First-principles data

Formula  System  Method  Remark  Isotropic hyperfine constant A_iso of ¹¹⁵In [MHz]  A_min(¹¹⁵In) (hyperfine principal value of smallest magnitude) [MHz]  ¹¹⁵In HFCC (intermediate-magnitude principal component) [MHz]  Principal ¹¹⁵In hyperfine coupling constant of greatest magnitude [MHz]
amorphous InGaZnO₄ quenched at 3 K/ps  In atom (neighbours O at 2.15, 2.25, 2.26, 2.39 and 2.45 Å; nearest metal Ga at 3.10 Å; 1.84 Å from the defect) with the most spin in its sphere at an O vacancy (charge +1; the missing O was bonded to 3 In; nearest metals In at 1.8 Å, In at 2.3 Å, In at 2.4 Å, Ga at 2.9 Å and Ga at 3.5 Å)  LAK on r²SCAN geometries  not checked against measurements; a learned potential made the glass; it may ionize in a larger cell; the isotropic part lacks core polarization; this form is never the stable one in HSE06  4376  4312  4315  4501